Calculated properties

## monoclinic Ti2V3Al2 (C2/m, no. 12)
r2SCAN results
nearest neighbours (V–V): 2.54 Å
nearest neighbours (Ti–V): 2.66 Å
nearest neighbours (V–Al): 2.73 Å

## tetragonal Mn3Pd12Cu (P4/mmm, no. 123)
r2SCAN results
nearest neighbours (Pd–Cu): 2.72 Å
nearest neighbours (Pd–Pd): 2.72 Å
nearest neighbours (Mn–Pd): 2.75 Å

## Rb2TlZn2F7 (I4/mmm)
r2SCAN results
nearest neighbours (Zn–F): 2.01 Å
nearest neighbours (Rb–F): 2.83 Å
nearest neighbours (Tl–F): 2.92 Å

## trigonal Zr3Mn8Zn (P3m1, no. 156)
r2SCAN results
nearest neighbours (Mn–Mn): 2.52 Å
nearest neighbours (Mn–Zn): 2.91 Å
nearest neighbours (Zr–Mn): 2.94 Å

## tetragonal Na2SrNp2O7 (I4/mmm, no. 139)
r2SCAN results
nearest neighbours (Np–O): 2.00 Å
nearest neighbours (Na–O): 2.31 Å
nearest neighbours (Sr–O): 2.84 Å

## cubic HfCrCo4 (F-43m, no. 216)
r2SCAN results
nearest neighbours (Co–Co): 2.39 Å
nearest neighbours (Cr–Co): 2.81 Å
nearest neighbours (Hf–Co): 2.81 Å

## monoclinic Na3Cr2TiSe6 (C2/m, no. 12)
r2SCAN results
nearest neighbours (Cr–Se): 2.57 Å
nearest neighbours (Ti–Se): 2.63 Å
nearest neighbours (Na–Se): 2.93 Å

## tetragonal YNbGe (P4/nmm, no. 129)
r2SCAN results
nearest neighbours (Nb–Ge): 2.77 Å
nearest neighbours (Y–Ge): 2.97 Å

## tetragonal BaPt2Sb2 (P4/nmm, no. 129)
r2SCAN results
nearest neighbours (Pt–Sb): 2.71 Å
nearest neighbours (Ba–Pt): 3.53 Å

## tetragonal Ca3MgZn4 (P4/mmm, no. 123)
r2SCAN results
nearest neighbours (Zn–Zn): 2.84 Å
nearest neighbours (Mg–Zn): 2.89 Å
nearest neighbours (Ca–Zn): 3.13 Å

## monoclinic Sc5Ir2 (C2/c, no. 15)
r2SCAN results
nearest neighbours (Sc–Ir): 2.59 Å

## hexagonal NbCoB4 (P6/mmm, no. 191)
r2SCAN results
nearest neighbours (B–B): 1.77 Å
nearest neighbours (Co–B): 2.22 Å
nearest neighbours (Nb–B): 2.42 Å

## CuVF6 (I4/mmm)
r2SCAN results
nearest neighbours (V–F): 1.78 Å
nearest neighbours (Cu–F): 1.90 Å

## cubic PrRh3C (Pm-3m, no. 221)
r2SCAN results
nearest neighbours (Rh–C): 2.11 Å
nearest neighbours (Pr–Rh): 2.98 Å

## monoclinic PdPaI6 (C2/m, no. 12)
r2SCAN+rVV10 results
nearest neighbours (Pd–I): 2.77 Å
nearest neighbours (Pa–I): 2.91 Å

## tetragonal ZrTa2Ir9 (P4/mmm, no. 123)
r2SCAN results
nearest neighbours (Ta–Ir): 2.72 Å
nearest neighbours (Ir–Ir): 2.74 Å
nearest neighbours (Zr–Ir): 2.77 Å